First-principles data

Task: estimate the r²SCAN+rVV10 result for the reaction O-H* + Zr(MeCp)2Me(OMe) → O-Zr(MeCp)2(OMe)* + CH4 (first ligand exchange) on hydroxylated α-Al₂O₃(0001) (15.3 bridging OH nm⁻²) (1.37 nm² surface cell) (remark: crowded by its periodic images).
Answer: zero-point energy correction to the activation barrier from the adsorbed state -0.11 eV and ZPE correction to the TS energy (relative to separated reactants) -0.09 eV

Q: What does r²SCAN with semicore states give for an O atom (bonded to 2 Ga and 1 Zn at 1.79 to 2.01 Å) in amorphous Ga-Zn oxide (Ga:Zn = 5:1) (defect-free, quenched sample 3) (remark: such values missed their lab check; a learned potential made the glass; the sign means little, as η is near 1)?
A: The oxygen-17 quadrupolar coupling C_Q is 4.04 MHz.

Task: estimate the DFT-HSE06 result for a F–Ge defect pair (F_C–Ge_Si) in 4H-silicon carbide (4H polytype, charge 0, spin 1/2, on the hexagonal site of Si and the quasi-cubic site of C, about C1 symmetry, nucleus: C with 4 Si at 1.83 to 1.88 Å, 1.83 Å from the atom with the most spin).
Answer: ¹³C isotropic hyperfine parameter a_iso 25.0 MHz, dipolar ¹³C hyperfine coupling constant T (A∥ = a_iso + 2T) 2.54 MHz, spin-up minus spin-down electron count in the atom's Voronoi cell 0.033 electrons, l = 0 projected spin population in the atom's PAW sphere 0.003 electrons and spin-up minus spin-down p occupation in the atom's PAW sphere 0.005 electrons

Task: estimate the RPBE on r²SCAN geometries result for Ag hopping between interstitial positions in iridium oxide [P4₂/mnm] (remark: not checked against measurements; a structure wasn't relaxed in its final electronic state).
Answer: migration energy along [001] 0.05 eV, 3D migration barrier 2.22 eV and solution energy at the highest saddle point, relative to bulk Ag 5.84 eV

Q: What does HSE06 ΔSCF on r²SCAN+rVV10 geometries give for an Al atom (bonded to 3 C, and to N of the surface) of intact adsorbed AlEt3 on Si(100)-(2×1) with every dimer capped by one NH₂ and one H, the NH₂ groups aligned on one side of the row (adsorbate coverage of 0.85 per nm²) (remark: not checked against measurements)?
A: The Al 2p3/2 core-level shift relative to Al bonded to 3 C in gas-phase AlEt3 is -2.90 eV.

Task: estimate the RPBE on r²SCAN geometries result for Rh migration by the vacancy mechanism in Nb [Im-3m] (on Nb's site, paired with a vacancy of Nb) (remark: not checked against measurements).
Answer: 3D migration barrier 1.45 eV, energy of the highest solute–vacancy exchange transition state above the lowest-energy solute–vacancy pair 1.45 eV and impurity–vacancy binding energy (positive if attractive) 0.22 eV

Q: What does harmonic transition-state theory on RPBE//rev-vdW-DF2 give for the reaction N2H4* → NH2NH* + H* on Mo(110) precovered with 2.3 acac per nm² (1.75 nm² cell, acac: acetylacetonate) (remark: the layer has a lower arrangement that the search missed; any barrier to entering the layer is left out)?
A: The log10(reaction probability per collision from the gas) at 300 °C, site blocking by the layer ignored is -7.4.

Q: What does r²SCAN+rVV10 give for a metal-ferroelectric-metal stack of (001)-oriented P4mm PbTiO₃ and Pt(001) electrodes at zero bias (17 cation planes (TiO₂ termination), fcc Pt in-plane strained to match the film, abrupt single-domain, top-side terminal cations entirely replaced by Al, P away from the bottom interface, planes counted from that bottom interface) (remark: not checked against measurements)?
A: The average atoms-in-molecules (AIM) charge per cation in cation layer 7 is 2.30 e, the average atoms-in-molecules (AIM) charge per cation in cation layer 8 is 1.43 e, the average atoms-in-molecules (AIM) charge per cation in cation layer 9 is 2.30 e, the average atoms-in-molecules (AIM) charge per cation in cation layer 10 is 1.43 e, the average atoms-in-molecules (AIM) charge per cation in cation layer 11 is 2.30 e and the average atoms-in-molecules (AIM) charge per cation in cation layer 12 is 1.43 e.

Q: What does binary-encounter-Bethe (BEB) theory on G0W0 levels//ωB97X-D3(BJ) give for gaseous Si(iBu)Cl3 (name: trichloro(isobutyl)silane) (remark: this method missed its lab check)?
A: The maximum total EI cross section is 24.3 Å².

Task: estimate the DFT-HSE06 result for Ge on Al's site next to O on N's site in wurtzite AlN [P63mc] (charge +1, spin 1/2, about Cs symmetry, nucleus: Al with 4 N at 1.87 to 1.90 Å, 3.09 Å from the atom with the most spin, mean of 2 alike) (remark: this charge is never the stable one; the isotropic part lacks core polarization).
Answer: ²⁷Al Fermi contact coupling A_iso 21.0 MHz and ²⁷Al dipolar hyperfine coupling b (A_∥ = a_iso + 2b) 1.56 MHz

Task: estimate the HSE06 at r²SCAN's lattice result for an Al–Zr defect pair (Al_Sc–Zr_Sc) in cubic scandium oxide (charge -1, C1 symmetry, atom: the defect's Al, with 6 O as neighbours).
Answer: largest wavenumber from the one-atom partial Hessian (rest of the 80-site supercell frozen, one k-point) 433 1/cm

Q: What does r²SCAN+rVV10 on rev-vdW-DF2 geometries give for an ordered monolayer of the alcohol C10H5F17O (R-OH → RO* + H*, R = 1H,1H,2H,2H-perfluorodecyl, H* on a surface anion) on pristine (110) surface of rutile TiO₂ (remark: not checked against measurements; sensitive to the slab's thickness; a small difference, which magnifies errors)?
A: The energy change per molecule added on taking the packing density from 2.09 to 2.61 per nm² (negative if energy is released) is -1.4 eV.

Task: estimate the r²SCAN+rVV10//rev-vdW-DF2 result for the reaction Ru(EtCp)(dmpd)* → Ru(dmpd)* + (EtCp)* on Ru(0001) precovered with 7.5 CO per nm² (1.59 nm² cell, dmpd: 2,4-dimethylpentadienyl) (remark: the same calculation in rev-vdW-DF2 missed its lab check on clean surfaces' barriers; a lower path may have been missed; the saddle is mainly another motion than the bond's breaking).
Answer: activation barrier relative to the adsorbed reactant 0.93 eV

Task: estimate the transition-state theory on r²SCAN+rVV10 result for one Kr atom in amorphous InGaZnO4 (at one cell's bottleneck, centred 1.64 Å from the nearest atom of the undisturbed glass, closest contact Kr to Zn 2.60 Å) (remark: not checked against measurements; a learned potential made the glass; bonds of the glass change; the gas only turns or shifts at the saddle; one of the path's saddles is unconfirmed, so the barrier may be too low; a lower path may be missing; uncertain by an order of magnitude or more; a real film may be far more permeable).
Answer: log_10 of the 25 °C dilute-gas permeability through that cell, expressed in mol s⁻¹ m⁻¹ Pa⁻¹ -98.3, log_10 of the 200 °C dilute-gas permeability through that cell, expressed in mol s⁻¹ m⁻¹ Pa⁻¹ -67.3 and log_10 of the 400 °C dilute-gas permeability through that cell, expressed in mol s⁻¹ m⁻¹ Pa⁻¹ -51.6

Task: estimate the rev-vdW-DF2 with HSE06 band edges result for Hf on Zn's site in MgZnSe2 [P-4m2] (an ordered alloy, with the pure elements as reservoirs) (remark: not checked against measurements).
Answer: defect formation enthalpy with the Fermi energy at midgap 0.07 eV and preferred defect charge q with the electron chemical potential at mid-gap 2 e

Q: What does DFT-HSE06 give for a Te–vacancy defect pair (Te_P–V_Ga) in zinc blende gallium phosphide (charge -1, spin 1/2, about Cs symmetry, nucleus: P with 3 Ga at 2.31 to 2.33 Å, 3.73 Å from the atom with the most spin, mean of 2 alike) (remark: the isotropic part lacks core polarization)?
A: The ³¹P principal hyperfine coupling constant (smallest in magnitude) is 49.7 MHz, the ³¹P principal hyperfine coupling constant (intermediate in magnitude) is 50.3 MHz and the ³¹P HFC A_zz (principal value of largest magnitude) is 81.8 MHz.

Task: estimate the r²SCAN molecular dynamics result for one impact of a neutral 25 eV Ar atom on hydroxylated m-HfO₂(-111) (2.3 terminal + 2.3 bridging OH nm⁻²) after 3.1 nm⁻² OH → Cl exchanges (normal incidence, impact line 0.33 Å from a Hf atom 1.4 Å below the top and 1.66 Å from an O atom 0.9 Å below the top, slab at 0 K) (remark: not checked against measurements; one trajectory, not a mean).
Answer: kinetic energy retained by the reflected argon 11.67 eV, retained energy fraction of reflected Ar 46.7 %, angle of emergence of the backscattered Ar from the normal 19 deg and scattering angle of reflected Ar relative to the incident direction 161 deg

Q: What does r²SCAN-D4//ωB97X-D3(BJ) give for gaseous Co(OAc)3 (name: tris(acetato)cobalt) (remark: not checked against measurements)?
A: The vertical ionization energy is 8.40 eV, the adiabatic IE is 8.25 eV, the vertical electron affinity (VEA) is 0.62 eV and the adiabatic electron affinity (EA_a) is 2.37 eV.

Task: estimate the PBEsol ΔSCF on r²SCAN geometries result for a substitutional Ir impurity at the Ge site (Ir_Ge) in rutile germanium dioxide (charge -1, atom: O with 2 Ge at 1.84 to 1.85 Å and 1 Ir at 2.01 Å, 2.0 Å from the defect) (remark: such values missed their lab check).
Answer: ΔE_B(O 1s) relative to the perfect crystal -0.58 eV

Q: What does DFT-HSE06 give for substitutional zinc (Zn_Hf) near the interface in an amorphous HfO₂-on-InGaZn₄O₇ stack, both layers amorphous (within a-HfO₂, 2.5 Å beyond interface 1, first shell of 7 O) (remark: one site in one model; this method missed its lab check)?
A: The effective correlation energy U (negative for negative-U behavior), charge state 0 is 0.68 eV and the effective correlation energy U (negative for negative-U behavior), charge state -1 is -0.40 eV.

Task: estimate the DFT-r2SCAN result for Mn-doped 4H-SiC (P6₃mc, 1.56% of Si sites substituted, 7.6×10²⁰ cm⁻³) (r2SCAN cell dimensions of the dopant-free crystal, periodic neutral dopants, k site 4-fold coordinated by C, local point group 3m, spin-orbit effects excluded) (remark: not checked against measurements; another form is close in energy, and other methods may prefer it).
Answer: shift on doping of the fourth-lowest level into which the conduction band edge splits (minority spin) 0.450 eV and spectral weight of the fourth-lowest level into which the conduction band edge splits (minority spin) 8 %

Task: estimate the LAK on r²SCAN geometries result for an O atom (bonded to 1 Ga and 2 Zn; 3.91 Å from the defect) at interstitial H (charge -1; as a hydroxyl; nearest metals Ga at 2.5 Å, Zn at 2.5 Å, Zn at 2.5 Å, Zn at 2.6 Å and Ga at 2.7 Å) in amorphous Ga-Zn mixed oxide with a molar Ga-to-Zn ratio of 2:1 (remark: such values missed their lab check; a learned potential made the glass; metals trap two of the electrons; includes a lasting rearrangement of the glass; the sign means little, as η is near 1).
Answer: oxygen-17 quadrupolar coupling C_Q 4.16 MHz

Task: estimate the DFT-HSE06 result for an interstitial Ar atom (Arᵢ) in rutile tin dioxide (minimum-energy geometry along the jump path) (remark: not checked against measurements).
Answer: relaxation volume of the defect with charge 0 13.4 Å³

Task: estimate the DFT-r2SCAN result for Li on Zn's site next to interstitial H in zinc-blende ZnSe [F-43m] (charge 0, atom: Se with 1 H at 1.47 Å and 3 Zn at 2.52 Å, 1.5 Å from the defect).
Answer: ground-state Bader charge of Se -0.33 e and change in Se Bader charge relative to the perfect crystal 0.47 e